## cubic TmAu(111)/hexagonal LaCu2(0001)
r2SCAN+rVV10 results
work of separation: 2.47 J/m²
shortest distance across: 2.65 Å
contact potential: -1.63 eV